Simulation summary

1. C10H8CuN2O6PV (P-1): r²SCAN+rVV10 main component Vzz of the EFG tensor at Cu -10.1 ×10²¹ V/m², Cu quadrupolar asymmetry parameter ηQ 0.10, abs(CQ) for Cu 53.8 MHz, highest Cu NQR frequency 27.0 MHz, main component Vzz of the EFG tensor at V -4.12 ×10²¹ V/m², V quadrupolar asymmetry parameter ηQ 0.33
2. PbIn6Cl8 (R-3): r²SCAN+rVV10 main component Vzz of the EFG tensor at Pb 2.18 ×10²¹ V/m², Pb quadrupolar asymmetry parameter ηQ 0.00, main component Vzz of the EFG tensor at In -6.11 ×10²¹ V/m², In quadrupolar asymmetry parameter ηQ 0.77, abs(CQ) for In 114 MHz, highest In NQR frequency 18.1 MHz
3. Sc3SnN (Cmmm): r²SCAN main component Vzz of the EFG tensor at Sn 6.94 ×10²¹ V/m², Sn quadrupolar asymmetry parameter ηQ 0.40, main component Vzz of the EFG tensor at N -1.53 ×10²¹ V/m², N quadrupolar asymmetry parameter ηQ 0.06, abs(CQ) for N 0.755 MHz, highest N NQR frequency 0.577 MHz
4. Ta2Cr4C3As3 (C2/c): r²SCAN main component Vzz of the EFG tensor at Ta -2.99 ×10²¹ V/m², Ta quadrupolar asymmetry parameter ηQ 0.29, abs(CQ) for Ta 229 MHz, highest Ta NQR frequency 48.7 MHz
5. Rb2Li2TiS4 (P42/mcm): r²SCAN+rVV10 main component Vzz of the EFG tensor at Rb -0.57 ×10²¹ V/m², Rb quadrupolar asymmetry parameter ηQ 0.73, abs(CQ) for Rb 1.83 MHz, highest Rb NQR frequency 0.994 MHz, main component Vzz of the EFG tensor at Li 0.059 ×10²¹ V/m², Li quadrupolar asymmetry parameter ηQ 0.47
6. alpha-C2H2O4: r²SCAN+rVV10 main component Vzz of the EFG tensor at C 3.64 ×10²¹ V/m², C quadrupolar asymmetry parameter ηQ 0.60, main component Vzz of the EFG tensor at H 2.73 ×10²¹ V/m², H quadrupolar asymmetry parameter ηQ 0.08, abs(CQ) for H 0.188 MHz, highest H NQR frequency 0.145 MHz
7. Sr3Al2TiO9 (P-3m1): r²SCAN main component Vzz of the EFG tensor at Al 0.03 ×10²¹ V/m², main component Vzz of the EFG tensor at Ti -0.24 ×10²¹ V/m², Ti quadrupolar asymmetry parameter ηQ 0.00, abs(CQ) for Ti 1.41 MHz, highest Ti NQR frequency 0.302 MHz
8. SrMg2Au4Al (R-3m): r²SCAN main component Vzz of the EFG tensor at Sr -0.02 ×10²¹ V/m², main component Vzz of the EFG tensor at Mg 1.07 ×10²¹ V/m², Mg quadrupolar asymmetry parameter ηQ 0.00, abs(CQ) for Mg 5.14 MHz, highest Mg NQR frequency 1.54 MHz, main component Vzz of the EFG tensor at Al 0.52 ×10²¹ V/m²
9. ErMoO4Cl (C2/m): r²SCAN main component Vzz of the EFG tensor at Mo 7.78 ×10²¹ V/m², Mo quadrupolar asymmetry parameter ηQ 0.10, abs(CQ) for Mo 4.14 MHz, highest Mo NQR frequency 1.24 MHz, main component Vzz of the EFG tensor at Cl 4.15 ×10²¹ V/m², Cl quadrupolar asymmetry parameter ηQ 0.46
10. WMn3Pt12 (P4/mmm): r²SCAN main component Vzz of the EFG tensor at W 2.10 ×10²¹ V/m², W quadrupolar asymmetry parameter ηQ 0.00
11. Zr2NiPdAg2In2 (P-4m2): r²SCAN main component Vzz of the EFG tensor at Zr -0.74 ×10²¹ V/m², Zr quadrupolar asymmetry parameter ηQ 0.36, abs(CQ) for Zr 3.17 MHz, highest Zr NQR frequency 0.928 MHz, main component Vzz of the EFG tensor at Ni 0.08 ×10²¹ V/m², Ni quadrupolar asymmetry parameter ηQ 0.00
12. LiNO3·3H2O (Cmcm): r²SCAN+rVV10 main component Vzz of the EFG tensor at Li 0.156 ×10²¹ V/m², Li quadrupolar asymmetry parameter ηQ 0.17, abs(CQ) for Li 0.151 MHz, highest Li NQR frequency 0.076 MHz, main component Vzz of the EFG tensor at N -0.33 ×10²¹ V/m², N quadrupolar asymmetry parameter ηQ 0.73
13. Ba4Pd2Pt (I-42d): r²SCAN main component Vzz of the EFG tensor at Ba -3.58 ×10²¹ V/m², Ba quadrupolar asymmetry parameter ηQ 0.06, abs(CQ) for Ba 20.4 MHz, highest Ba NQR frequency 10.2 MHz, main component Vzz of the EFG tensor at Pd -4.48 ×10²¹ V/m², Pd quadrupolar asymmetry parameter ηQ 0.05
14. MgScInSe3 (Cmcm): r²SCAN+rVV10 main component Vzz of the EFG tensor at Mg -2.00 ×10²¹ V/m², Mg quadrupolar asymmetry parameter ηQ 0.05, abs(CQ) for Mg 9.63 MHz, highest Mg NQR frequency 2.89 MHz, main component Vzz of the EFG tensor at Sc 2.90 ×10²¹ V/m², Sc quadrupolar asymmetry parameter ηQ 0.09
15. ordered CaZr0.5Ti0.5GeO5 (P-1): r²SCAN main component Vzz of the EFG tensor at Ca 4.40 ×10²¹ V/m², Ca quadrupolar asymmetry parameter ηQ 0.67, abs(CQ) for Ca 4.34 MHz, highest Ca NQR frequency 0.886 MHz, main component Vzz of the EFG tensor at Zr -8.07 ×10²¹ V/m², Zr quadrupolar asymmetry parameter ηQ 0.64
16. KTl2CeBr6 (P21/c): r²SCAN+U main component Vzz of the EFG tensor at K 0.71 ×10²¹ V/m², K quadrupolar asymmetry parameter ηQ 0.66, abs(CQ) for K 1.04 MHz, highest K NQR frequency 0.556 MHz, main component Vzz of the EFG tensor at Tl 5.68 ×10²¹ V/m², Tl quadrupolar asymmetry parameter ηQ 0.38